Simulation summary

With HSE06, we obtain for a Zn atom occupying a Ga lattice site next to a Fe atom occupying a Ga lattice site in hexagonal GaN (charge 0, spin 2, about C1 symmetry, nucleus: Ga with 4 N at 1.94 to 1.99 Å, 3.19 Å from the atom with the most spin) (remark: the isotropic part lacks core polarization) a gallium-69 hyperfine parameter along the principal axis of weakest coupling of 12.5 MHz, a ⁶⁹Ga A-tensor eigenvalue of intermediate magnitude of 12.9 MHz and a ⁶⁹Ga A-tensor eigenvalue of largest magnitude of 14.0 MHz.

Calculations on an O atom occupying an As lattice site next to a B atom occupying a Ga lattice site in zinc-blende GaAs in F-43m (charge 0, spin 1/2, about C3v symmetry, nucleus: Ga with 4 As at 2.46 Å, 7.62 Å from the atom with the most spin, mean of 3 alike) with HSE06 (remark: this charge is never the stable one; the isotropic part lacks core polarization) yield a gallium-69 hyperfine parameter along the principal axis of weakest coupling of 23.9 MHz, a ⁶⁹Ga A-tensor eigenvalue of intermediate magnitude of 24.5 MHz and a ⁶⁹Ga A-tensor eigenvalue of largest magnitude of 27.4 MHz.

With HSE06, we obtain for a Zr atom occupying a Ga lattice site next to a Zn atom occupying a Ga lattice site in monoclinic Ga₂O₃ (charge +1, spin 1/2, on the Ga site with 4 O at a mean 1.84 Å and the Ga site with 6 O at a mean 2.00 Å, about C1 symmetry, nucleus: Ga with 4 O at 1.83 to 1.88 Å, 3.25 Å from the atom with the most spin) (remark: the isotropic part lacks core polarization) a gallium-69 hyperfine parameter along the principal axis of weakest coupling of -28.1 MHz, a ⁶⁹Ga A-tensor eigenvalue of intermediate magnitude of -29.3 MHz and a ⁶⁹Ga A-tensor eigenvalue of largest magnitude of -29.9 MHz.

With HSE06, we obtain for a Cu atom occupying a Ga lattice site in 3C-GaP (charge 0, spin 1, about C3v symmetry, nucleus: Ga with 4 P at 2.36 to 2.38 Å, 3.81 Å from the atom with the most spin, mean of 6 alike) (remark: sensitive to the k-mesh; the isotropic part lacks core polarization) a gallium-69 hyperfine parameter along the principal axis of weakest coupling of -6.89 MHz, a ⁶⁹Ga A-tensor eigenvalue of intermediate magnitude of -15.9 MHz and a ⁶⁹Ga A-tensor eigenvalue of largest magnitude of -16.6 MHz.

With HSE06, we obtain for Ga on Hf's site next to Ta on Hf's site in HfZrO4 in Pc (polar orthorhombic phase, Hf and Zr in alternate (001) planes, charge -1, spin 1/2, about C1 symmetry, nucleus: Ga with 6 O at 1.94 to 2.24 Å, part of the defect, 3.69 Å from the atom with the most spin) (remark: the isotropic part lacks core polarization) a gallium-69 hyperfine parameter along the principal axis of weakest coupling of 3.05 MHz, a ⁶⁹Ga A-tensor eigenvalue of intermediate magnitude of 3.19 MHz and a ⁶⁹Ga A-tensor eigenvalue of largest magnitude of 4.19 MHz.

With HSE06, we obtain for a Li atom occupying an Al lattice site next to a Ga atom occupying an Al lattice site in wurtzite AlN (charge 0, spin 1, about Cs symmetry, nucleus: Ga with 4 N at 1.92 to 1.95 Å, part of the defect, 3.17 Å from the atom with the most spin) (remark: the isotropic part lacks core polarization) a gallium-69 hyperfine parameter along the principal axis of weakest coupling of -46.3 MHz, a ⁶⁹Ga A-tensor eigenvalue of intermediate magnitude of -47.5 MHz and a ⁶⁹Ga A-tensor eigenvalue of largest magnitude of -49.1 MHz.